Calculated properties

We ran r²SCAN50 on monoclinic C6Br6 [#14] (biaxially strained by -0.75% in the (100) plane) and found that its calculated smallest direct gap is 6.322 eV.
When Cd4ZnS5 [R3m] (+2.4% biaxial strain in the (0001) plane, other dimensions held) is calculated with r²SCAN, the mean electron effective mass is 0.15 electron masses.
We ran r²SCAN+D4 on triclinic C11H24Cl6Ga2Te2 [#2] and found that its calculated smallest direct gap is 4.297 eV.
When Ti2PdAuGa4 [Amm2] is calculated with WC, the density of states within about 0.2 eV of the Fermi level is 0.734 states/eV per atom.
When triclinic C24H22N2O4 [#2] is calculated with rVV10, the lowest optical phonon at the zone centre (negative if imaginary) is 26.89 cm⁻¹.
When a free-standing 2D crystal of MgCl2 (biaxial in-plane strain ε = +1%) is calculated with HSE06, the calculated smallest direct gap is 7.440 eV, the energy relative to the unstrained cell is 1.151 meV/atom and the mean in-plane stress, positive in tension is 0.478 N/m.
When orthorhombic NbW5Mo [#42] (biaxially strained by +1% in the (010) plane) is calculated with PBEsol, the volume is 16 Å³ per atom.
When Mg3Y4Ga [P4/mmm] (+4.5% biaxial strain in the (001) plane) is calculated with r²SCAN, the density of states within about 0.2 eV of the Fermi level is 0.931 states/eV per atom, the energy relative to the unstrained cell is 21.00 meV/atom and the mean in-plane stress, positive in tension is 2.783 GPa.
We ran rVV10 on CI2Se4 [Pna21] (at 4 GPa) and found that its mean electron effective mass is 0.35 electron masses.
When orthorhombic Pd7Cu [#69] is calculated with HSE06, the calculated band gap is 0.0 eV.
When trigonal Zr2VS4Se2 [#156] is calculated with HSE06+D3(BJ) (remark: doubtful), the calculated band gap is 0.3 eV.
We ran CHGNet 0.3.0+D3(BJ) (machine-learned potential) on monoclinic C5H10N2O6 [#4] (under 4 GPa pressure) (remark: doubtful: it relaxed to a cell whose proportions differ from the given one's by over 8%) and found that its lowest optical phonon at the zone centre (negative if imaginary) is 48.15 cm⁻¹.
When orthorhombic ScAl2N3 [#38] is calculated with PBEsol, the hole mass (harmonic mean over directions) is 0.420 m_e.
When Sc6Ru3Au2 [Immm] is calculated with HSE06, the calculated band gap is 0.0 eV.
We ran MACE-MPA-0 (machine-learned potential) on rhombohedral ZrWCSi [#160] and found that its shear modulus (Hill average) is 58.12 GPa, its Young's modulus (Hill average) is 151.4 GPa, its elastic constant C11 is 237.1 GPa, its elastic constant C12 is 91.35 GPa, its elastic constant C13 is 92.52 GPa and its elastic constant C33 is 152.4 GPa.
We ran MVS on cubic YB6 [#221] (biaxially strained by -1% in the (110) plane) and found that its density of states within about 0.2 eV of the Fermi level is 0.114 states/eV per atom.
When HfTiNbSn [P4mm] is calculated with N12, the volume is 19 Å³ per atom.
We ran PBEsol on monoclinic Bi2TaPO8 [#13] and found that its calculated band gap is 3.8 eV.
We ran PET-OMat-S (machine-learned potential) on cubic Ir2VAl [#225] and found that its formation energy is -0.6 eV per atom.
We ran r²SCAN on a free-standing 2D crystal of ZnCl2 (biaxial in-plane strain ε = +1.5%) (remark: without LO-TO splitting) and found that its highest zone-center phonon frequency is 269 cm⁻¹.
We ran vdW-DF-cx on monoclinic Ag4SeF2 [#10] and found that its density of states within about 0.2 eV of the Fermi level is 0.143 states/eV per atom and its energy relative to the I4/mmm structure is -176.4 meV/atom.
When hexagonal PtCu15 [#187] is calculated with optPBE-vdW, the formation energy is 0.0 eV per atom.
When monoclinic BiTaS4 [#12] is calculated with r²SCAN+D3(BJ), the formation energy is -0.8 eV per atom.
When Nb4Ir4Ga2BiSb [I-4] (+2.25% shear strain between [110] and [001]) is calculated with r²SCAN (remark: doubtful), the mean electron effective mass is 0.28 electron masses.
We ran evGW@r²SCAN on trigonal Sc2H2FBr3 [#156] and found that its calculated band gap is 5.8 eV.
We ran vdW-DF2 on trigonal Y2Pt3PdAl2 [#156] (-1% uniaxial strain parallel to [0001]) and found that its density of states within about 0.2 eV of the Fermi level is 0.518 states/eV per atom, its energy relative to the unstrained cell is 0.568 meV/atom and its uniaxial stress, positive in tension is -0.890 GPa.
When trigonal ScAl3S4F4 [#156] is calculated with HSEsol, the calculated smallest direct gap is 4.686 eV.
We ran OFR2 on monoclinic Au2CuSn4 [#12] (biaxially strained by +4.5% in the (010) plane) and found that its density of states within about 0.2 eV of the Fermi level is 0.389 states/eV per atom.
When tetragonal Rb5RhTeO2 [#123] (at the lattice parameters of Rb5RhSeO2) is calculated with SevenNet-l3i5+D3(BJ) (machine-learned potential), the shear modulus (Hill average) is 10.17 GPa, the Young's modulus (Hill average) is 27.09 GPa, the elastic constant C11 is 44.92 GPa, the elastic constant C12 is 11.14 GPa, the elastic constant C13 is 17.05 GPa and the elastic constant C33 is 67.94 GPa.
When orthorhombic BaSr3O3 [#44] (biaxially strained by +0.5% in the (001) plane) is calculated with PBE0, the calculated smallest direct gap is 1.205 eV.
When trigonal Ba3CaRu2S9 [#164] is calculated with HSE06 (remark: doubtful: it includes the strain energy of another functional's geometry), the formation energy is -1.1 eV per atom.
We ran GFN1-xTB (tight binding) on rhombohedral Pb4GeSe3Te2 [#166] and found that its volume is 26 Å³ per atom.